{"compound": "TiWNi2Si2", "space_group": "P21/m", "method": "PET-OMat-S (machine-learned potential)", "lowest zone-center optical phonon frequency (negative if imaginary) [cm⁻¹]": 103.0}
{"compound": "GaIn5P5As", "space_group": "P3m1", "method": "GFN1-xTB (tight binding)", "lowest zone-center optical phonon frequency (negative if imaginary) [cm⁻¹]": 23.87}
{"compound": "In7PAs4Sb2", "space_group": "R3m", "method": "GGA-PBEsol", "lowest zone-center optical phonon frequency (negative if imaginary) [cm⁻¹]": 22.31}
{"compound": "Ni2Co3Si5", "space_group": "P4/mmm", "method": "HSE06", "lowest zone-center optical phonon frequency (negative if imaginary) [cm⁻¹]": 65.39}